| Compound | Space group | System | Theory | Calculated band gap [eV] |
|---|---|---|---|---|
| In2Cu | #225 | - | r2SCAN-L | 0.00 |
| ordered Cs0.5Rb0.5LiHgSe2 | #35 | on the lattice of CsRbLi2Hg2Te4 | evGW0@PBEsol | 3.33 |